Simulation summary

compound	symmetry	method	result
KBeSb	P6_3/mmc, No. 194	PBEsol	formation energy -0.2 eV/atom
ZnSiN2	I-42d, No. 122	M06-SX	computed smallest direct gap 5.099 eV
BaMgAsF	P4/nmm	r2SCAN	volume 23 Å³/atom
RbAlBr6	P1, No. 1	r2SCAN	mean electronic relative permittivity 2.771; long-wavelength refractive index (mean over directions) 1.665